Calculated properties

[hybrid DFT (HSE06)] monoclinic In2Ga2PAs3 (C2, No. 5): calculated electronic band gap = 0.8 eV